According to r2SCAN+U, monoclinic Cs$_2$LiCr$_3$F$_{10}$ in C2/m has a formation energy per atom of -2.96 eV atom⁻¹. At the r²SCAN level, hexagonal cerium fluorocarbonate (Ce(CO$_3$)F) in P$\bar{6}$2m shows a formation energy per atom of -2.87 eV atom⁻¹.